Within r2SCAN, N on O's site in α-Al2O3 [R-3c] (net spin 1 μB at charge +2 and 0 μB at charge +1) (remark: the spin is unsure; such values missed their lab check) is found to have a 1D effective phonon energy ħΩ, charge +2, +2/+1 CCD of 60 meV, a lattice relaxation energy in charge state +1, starting from the relaxed structure of charge state +2 of 1.75 eV, a Huang–Rhys factor S for relaxation in charge state +1 from the geometry of charge state +2 of 26, a 1D effective phonon energy ħΩ, charge +1, +2/+1 CCD of 61 meV and a full width at half maximum of the emission band at 0 K for electron capture at charge +2 of 0.85 eV.
the gas-phase protolysis Mo(N(CH3)2)4 + (CH3)3CNH2 → Mo((CH3)3CNH)(N(CH3)2)3 + HN(CH3)2 was studied in transition-state theory with Eckart tunneling on PBE0-D3(BJ)//ωB97X-D3(BJ) (remark: the same calculation in ωB97M-V missed its lab check on rates; part of the path wasn't followed, so the barrier may be higher), where its log10 rate constant (cm3 molecule-1 s-1, 100 °C, high-P limit) equals -26.8, its log10 rate constant (cm3 molecule-1 s-1, 200 °C, high-P limit) equals -24.5, its log10 rate constant (cm3 molecule-1 s-1, 300 °C, high-P limit) equals -22.9 and its log10 rate constant (cm3 molecule-1 s-1, 400 °C, high-P limit) equals -21.8.
Within r2SCAN with half a core hole, an O atom (neighbours In at 2.04 Å (which has 6 O), In at 2.05 Å (5 O), In at 2.11 Å (6 O)) in a-InGaZnO (In:Ga:Zn = 10:1:1) (defect-free, melt-quenched sample 5, broadened by 1 eV, energy scale aligned to the experimental peak of ZnO) (remark: such values missed their lab check; a learned potential made the glass) is found to have an O K-edge onset energy (σ = 0.25 Mb) of 531.27 eV, an O K-edge XAS intensity-weighted average energy (IWAE, 528–548 eV) of 538.61 eV, an O K-edge XANES peak energy (peak 1 of 2) of 533.6 eV and an O K-edge XAS peak position (peak 2 of 2) of 539.9 eV.
Within optB88-vdW//rev-vdW-DF2, HI/Ru(0001) (methylcyclopentadienyl precoverage 1.9 nm⁻²) (simulation cell of 1.59 nm² in the surface plane) (remark: the same calculation in rev-vdW-DF2 missed its lab check on clean surfaces; an adsorbed state may be short-lived; the clean surface's cell may differ in width) is found to have a coverage-induced change in adsorption energy from the clean surface (positive if weaker) of 0.00 eV.
The point defect Bi_Ti in anatase O2Ti [#141] (charge state -1) was studied in r2SCAN (remark: such values missed their lab check, which had only other elements), where its mean initial-state Ti 2p binding energy shift of 4 atoms at 3.2 Å from the defect centre, relative to the pristine crystal equals -0.31 eV and its mean initial-state Ti 2p binding energy shift of 4 atoms at 3.9 Å from the defect centre, relative to the pristine crystal equals -0.27 eV.
Within harmonic transition-state theory on rev-vdW-DF2, breakdown of SiI2CH2CHCH2 already adsorbed on Co/Si-terminated CoSi2(110) into CH2CHCH2* and SiI2* (remark: this method missed its lab check on barriers; no saddle, and the path may rise further) is found to have a log10 kf(200 °C) in s⁻¹ of 2.6, a log10 kf(300 °C) in s⁻¹ of 4.7 and a log10 kf(400 °C) in s⁻¹ of 6.1.
An In atom (bonded to 6 O; 3.71 Å from the defect) at an O vacancy holding one H (charge -1; as H on metal; the missing O was bonded to 2 In and 2 Ga; nearest metals Ga at 1.6 Å, Ga at 1.7 Å, In at 2.5 Å, In at 2.9 Å and In at 3.5 Å) in a-InGaZnO (In:Ga:Zn = 3:2:1) was studied in r2SCAN (remark: such values missed their lab check, which had only other elements; a learned potential made the glass; metals trap two of the electrons, and in HSE06 such forms are almost never as stable as charge +1; includes a lasting rearrangement of the glass; the sign means little, as η is near 1), where its C_Q (e²qQ/h) of ¹¹⁵In equals -275 MHz and its η (EFG) equals 0.92.
An O atom (bonded to 4 In; 2.79 Å from the defect) at interstitial H (charge +1; as a hydroxyl; nearest metals In at 2.4 Å, In at 2.4 Å, In at 2.8 Å, In at 2.9 Å and In at 2.9 Å) in a-InGaO (In:Ga = 3:1) was studied in r2SCAN (remark: such values missed their lab check; a learned potential made the glass), where its ¹⁷O quadrupole coupling C_Q (eQV_zz/h) equals -2.26 MHz and its η (EFG) equals 0.61.